Computed values

compound; space group; case; method; density of states within about 0.4 eV of the Fermi level [states/eV per atom]
Ag2HgGeS2Te2; Fmm2, No. 42; -; DFT (PBEsol); 0.138
TiPd3 intermetallic; I4/mmm, No. 139; neutral V_Pd (site 2 of 2), 32-atom supercell; rMS-RPBEl; 0.618
Ta4W8PS19Se4; P1, No. 1; -; OFR2; 0.410
Lu5Sn3O (lutetium tin oxide); Fmmm, No. 69; -; GAM; 0.595